Calculated properties

## LiSc$_2$TaN$_4$ [I4/mmm, No. 139], spin-paired calculation
r2SCAN meta-GGA results
enthalpy of formation: -1.7 eV/atom

## LuOs2Si2 [I4/mmm], pair: Os Si
PET-MAD, in a cluster expansion on structures that the potential relaxed and DFT didn't results
antisite fraction at 1000 K from an MLIP-based cluster expansion: 0.0 %
energy of ordering from the cluster expansion of a machine-learned force field: 322 meV per atom